Simulation summary

reaction Rh(cod)(Cp)* → Rh(cyclo[CCHCHCHCH])(cod)* + H* on Rh(111) precovered with 1.3 (Cp) per nm², 1.57 nm² cell, cod: 1,5-cyclooctadiene by rev-vdW-DF2 → C-H bond length in the transition state (breaking bond) 1.53 angstrom, imaginary frequency of the transition state (magnitude, rigid slab) 709 cm^-1, net QTAIM charge on the adsorbate in the transition state -0.05 e, ZPE correction to Ea,fwd -0.16 eV
amorphous SiO2 MIM capacitor with (0001)-oriented Ru electrodes, 1.1 added O atoms per nm² and one Ru replaced by Si, in the electrode's outer plane at interface 1, at a site bonded to 1 O + 9 Ru, 10.5×10¹³ per cm² by r²SCAN (remark: one site in one model; only its sign was checked against measurements) → shift in electron barrier height (positive if the EWF increases) 0.19 eV
In-Ga-O in the amorphous phase (In:Ga at. ratio 3:1), Ga atom (bonded to 4 O; 3.91 Å from the defect) at interstitial H (charge -1; as H on metal; nearest metals In at 1.8 Å, In at 1.9 Å, Ga at 3.1 Å, In at 3.2 Å and In at 3.4 Å) by LAK on r2SCAN geometries (remark: such values missed their lab check; a learned potential made the glass; usually not the lowest form at this charge; includes a lasting rearrangement of the glass) → ⁷¹Ga quadrupolar coupling constant C_Q 17.7 MHz
bare Cu(111) slab, C atom (bonded to 3 H and Sb; one of 3 alike) of intact adsorbed SbMe3, coverage 1.14 per nm² by r2SCAN on r2SCAN+rVV10 geometries → net Bader charge of the carbon atom in the ground state -0.46 e, final-state Bader charge of C, including the core-hole charge -1.25 e, adsorbate Bader electron gain in the core-hole state (overstates charge transfer) 0.56
an O vacancy near the interface of amorphous Al2O3 on β-Ga2O3(-201), 3.4 Å into the amorphous Al2O3 from interface 2, at a site bonded to 3 Al by r²SCAN (remark: one site in one model; a metastable level in HSE06; the same calculation in HSE06 missed its lab check) → ε(+1/0) − E_VBM(β-Ga2O3) 2.88 eV
cubic Al in Fm-3m, #225, substitutional Ni on the Al site at the 1/2⟨110⟩ edge dislocation, Burgers vector 1/2⟨110⟩, line along ⟨112⟩, glide plane (111), one defect per 9.8 Å of line by RPBE on PBEsol geometries (remark: the same calculation in r2SCAN missed its lab check) → segregation energy to the dislocation, sign chosen so that positive means attraction 0.30 eV
tetragonal (P42/nmc) phase of Hf0.5Zr0.5O2 doped with Ba on 3.12% of cation sites, with 1.56% of the O sites vacant for charge compensation, clamped to the polar phase's (111) plane at -3% biaxial strain, in its own lowest orientation, one quasi-random Zr16Hf15BaO63 cell by r2SCAN+rVV10 (remark: the tetragonal cell is distorted, and is tetragonal only on average) → mean Born charge of barium 2.81 e, mean Born charge of hafnium 5.09 e, mean Born charge of zirconium 5.22 e, mean Born charge of oxygen -2.58 e
dissociation of gaseous ZrCl4(OH2)⁻ into ZrCl4⁻ and H2O by ωB97M-V//ωB97X-D3(BJ) (remark: not checked against measurements) → energy of dissociation at 0 K 0.48 eV
aqueous [WO2(C3H2O4)(OH)2]²⁻, distorted octahedral, singlet, ligand bound by 2 carboxyl O; ligand, in any protonation state: malonate by B3LYP-D4/C-PCM with no outer waters → W–O(carboxyl) bond length 2.210 angstrom, W–O(oxido) bond length 1.750 angstrom, bond distance between tungsten and the hydroxyl oxygen 1.972 angstrom
reaction ClF5(g) + e⁻ → ClF4⁺(g) + F⁻(g) + e⁻ by CCSD(T)//ωB97X-D3(BJ) (remark: not checked against measurements) → thermodynamic threshold energy at 0 K 9.42 eV
ion-pair process e⁻ + FeF2(CO) → [FeF2]⁻ + [CO]⁺ + e⁻ (gas phase) by B2GP-PLYP-D3(BJ)//ωB97X-D3(BJ) (remark: not checked against measurements; spin-contaminated) → thermodynamic threshold energy at 0 K 13.22 eV
interstitial Ni inside the layer in free-standing monolayer 2H-MoSe2 by HSE (remark: the same atoms are lower as another defect; such sites, shapes and spins missed their lab check) → spin magnetic moment per supercell, charge state -1 1 Bohr magnetons, separation between the Ni atom and its closest neighbour, Se, for q = -1 2.23 angstrom, net Bader charge of Ni in the -1 charge state -0.07 e
cubic Ta in Im-3m, #229, freestanding (110) thin film (t = 1.4 nm), 6 atomic layers, 300 K, current along [001] by PBEsol on rescaled r2SCAN geometries (remark: not checked against measurements) → G_ball/W 30.0 G₀/nm, specific ballistic conductance Gb/A 1.67 ×10¹⁵ S/m², conductance per unit cross section relative to bulk in the ballistic limit 0.904, conductivity relative to bulk at the same constant relaxation time 0.814
Si–O bond cleavage in SiF3-OSi(OH)3 (SiO2 cluster model) by HF with acetic acid in aqueous solution, 3 further explicit waters, etchant at 1 mol/L, its parts already together, associative path by r2SCAN-D4/SMD//B3LYP-D4 (remark: this method missed its lab check) → relative free energy ΔG of the adduct INT3 at 25 °C with the separated reactants as reference -0.5 kJ mol⁻¹, ΔG_TS4 relative to the sum of the isolated reactants (Si-O scission, T = 25 °C) 10.1 kJ mol⁻¹, Gibbs free energy of the product complex relative to the separated reactants at 25 °C 0.3 kJ mol⁻¹
cubic BN, C substituting for N, charge 0, spin 1/2, about C3v symmetry by DD-PBE0 on HSE06 geometries → sum of B atomic spin populations 0.22 electrons, sum of C atomic spin populations 0.37 electrons, sum of N atomic spin populations 0.41 electrons
the reaction HF* + O* → OH* + F* on Mo(110) precovered with 6.2 O per nm², 1.12 nm² cell by RPBE//rev-vdW-DF2 → reaction barrier referenced to the separately adsorbed reactants 0.08 eV, reverse reaction barrier with respect to separately adsorbed products 0.63 eV, transition-state destabilization relative to the clean surface, both energies referenced to the gas (positive = less stable) 0.41 eV
holes self-trapped as a peroxide in the +2 charge state in amorphous indium zinc oxide (In:Zn atomic ratio 1:3), on atoms within a few Å of an O site at the top of the valence band, originally bonded to Zn at 1.93 Å, Zn at 2.03 Å, In at 2.09 Å by HISS (remark: a learned potential made the glass; not checked against measurements, and a related check on crystals missed; one site in one model) → transition level (2+/0) below Ec 1.18 eV, transition level (2+/0) above Ev 1.63 eV
gas-phase reaction WBr5 + SiH4 → WHBr4 + SiH3Br by PBE0-D3(BJ) (remark: spin-orbit coupling is treated only roughly) → size of the imaginary frequency along the reaction coordinate at the transition state 167 cm^-1, breaking Si-H bond length in the transition state 1.737 angstrom, breaking W-Br bond length in the transition state 2.655 angstrom, d(W-H) of the forming bond in the transition state 1.771 angstrom, d(Br-Si) of the forming bond in the transition state 2.525 angstrom
reorganized amorphous Si3N4 surface with NH2 and NH terminations after HF adsorption to a coverage of 6.9 nm⁻², 1.16 nm² cell by r2SCAN+rVV10 (remark: a rebuilt layer, which a real surface needn't reach; from a provisional projection; one patch of a glass that a learned potential made) → mean ICOHP of the intact Si–N back bonds before modification, for surface Si bonded to 1 F of the added atoms -8.25 eV, post-modification mean ICOHP of surviving back bonds to N at surface Si bonded to 1 added F -8.51 eV
I-loss channel forming MoO2Cl⁻ in DEA to gaseous MoO2ClI by r2SCAN-D4//ωB97X-D3(BJ) (remark: not checked against measurements; a ground state's spin is unsure) → thermodynamic threshold energy at 0 K 0.70 eV
Ge(100)-2×1 saturated with one OH and one H per dimer (OH groups aligned on one side of the row), band of the C-C stretch of CH3 bonded to C (mixed with the N-C stretch of CH3 bonded to N; rock of CH3 bonded to C; the lower in wavenumber of 2 such; one mode per cell) at the reacting site after the step O-H* + Hf(NEtMe)4 → O-Hf(NEtMe)3* + HNEtMe, 1.3 nm² cell by r2SCAN+rVV10 (remark: the product may have lower forms) → average length of the bonds undergoing the stretching vibration 1.525 angstrom, bond-parallel Cartesian force constant k∥ between the two bonded atoms 17.5 eV/Å², assigned motion's contribution to the vibrational band 22 %
organosilicate glass (SiCOH) with two methyl groups to three Si (modelled as Si27C18O45H54), reaction Si-CH3 + HCl → Si-Cl + CH4 of one molecule with one Si-CH3 bond, at one 1.83 Å bond picked for a low transition state, with the attacked Si bonded to 3 O and 1 C, and the leaving C to 3 H and 1 Si at angles of 111°, 111° and 111° to the bond by transition-state theory on r2SCAN+rVV10 (remark: not checked against measurements; the glass is a bond-switching model; may be several orders of magnitude too high; no tunnelling or back reaction) → lg k at 25 °C (rate constant k in s⁻¹, reactant molecule already beside the bond) -15.0, log₁₀ of the pseudo-first-order rate constant per bond in s⁻¹, in equilibrium with gas at 1 bar and 25 °C -19.0
antipolar orthorhombic HfO2 (space group Pbca) in which lanthanum and gadolinium substitute for 3.12% and 3.12% of the cations, respectively, and 1.56% of the oxygen sites are left empty to compensate, stress-free, one quasi-random Hf30LaGdO63 cell by r2SCAN+rVV10 (remark: not checked against measurements) → smallest pseudocubic lattice constant 5.011 angstrom, pseudocubic lattice parameter bpc, with apc ≤ bpc ≤ cpc 5.084 angstrom, longest pseudocubic axis 5.244 angstrom
loss of one F atom from adsorbed CFO to the Ru(0001) surface, leaving CO* and F* by rev-vdW-DF2 (remark: not checked against measurements) → reaction energy E_rxn, non-interacting separate adsorbates -1.04 eV
gas-phase dissociative ionization e⁻ + RuCpEt(CO) → RuCp(CO)⁺ + C2H5 + 2 e⁻ by ωB97M-V//ωB97X-D3(BJ) (remark: not checked against measurements) → thermodynamic threshold energy at 0 K 9.35 eV
adsorbate-free W(100), one impact of a neutral 15 eV He atom, incident along the normal, on a line that passes 1.45 Å from W at the top and 1.70 Å from W at the top, slab at 0 K, depths below the host's highest atom, negative above it by r2SCAN molecular dynamics (remark: one trajectory, not a mean) → lattice kinetic energy of the slab at time 17 fs 0.36 eV, lattice kinetic energy of the slab at time 18.9 fs 0.81 eV, lattice kinetic energy of the slab at time 27.5 fs 2.38 eV, lattice kinetic energy of the slab at time 33.5 fs 2.33 eV, lattice kinetic energy of the slab at time 41.7 fs 1.93 eV, lattice kinetic energy of the slab at time 47 fs 1.65 eV
alpha-quartz SiO2, Fe interstitial defect, in the lowest form on its migration path by r²SCAN (remark: not checked against measurements) → Ω_rel for q = +2 with EF at the valence-band maximum 4.9 Å3, relaxation volume for q = +2, EF at the CBM 34.8 Å3
Si, S at a substitutional site, net spin 1 μB at charge +1 and 0 μB at charge 0 by HISS (remark: from an extrapolated curve; such barriers missed their lab check, and real ones can be far lower) → ΔEb for electron capture, q = +1 (classical, from potential energy curves along the configuration coordinate) 0.79 eV
As + Pd system (two neutral atoms in free space), lowest electronic state found, head-on collision, by centre-of-mass energy by scalar-relativistic CCSD(T) (remark: not checked against measurements) → classical turning point at 1000 eV 0.633 angstrom, classical turning point at 3000 eV 0.4577 angstrom
low-density a-InGaZnO4 model with ρ = 5.53 g·cm⁻³, Zn atom (neighbours O at 1.97, 1.98, 2.16 and 2.33 Å; H at 1.68 Å; nearest metal Zn at 2.85 Å; 1.68 Å from the defect) at interstitial H (charge -1; as H on metal; nearest metals Zn at 1.7 Å, Zn at 1.9 Å, Zn at 2.1 Å, Ga at 2.7 Å and Zn at 2.7 Å) by HSE06 ΔSCF on r2SCAN geometries (remark: not checked against measurements; a learned potential made the glass; usually not the lowest form at this charge; without the cell's charged background, about 0.2 eV higher per unit of positive charge) → Zn 2p core-level binding energy shift relative to the Zn average in the defect-free film -0.31 eV
amorphous In-Ga-Zn oxide (In:Ga:Zn = 1:1:2), Zn atom (bonded to 4 O; 3.35 Å from the defect) at interstitial H (charge +1; as a hydroxyl; nearest metals Zn at 2.5 Å, Zn at 2.6 Å, In at 2.8 Å, Zn at 2.8 Å and Zn at 2.9 Å) by r²SCAN (remark: such values missed their lab check; a learned potential made the glass) → C_Q(⁶⁷Zn) 26.1 MHz, EFG tensor asymmetry 0.19
substitutional La on the Ti site in the TiN(001)/m-ZrO2(010)/TiN(001) MIM stack, O-rich by 5.5 per nm², in the electrode's outer plane at interface 1, at a site bonded to 5 N + 1 O, 9.2×10¹³ per cm² by LAK (remark: one site in one model; only its sign was checked against measurements) → shift in electron barrier height (positive if the EWF increases) 0.04 eV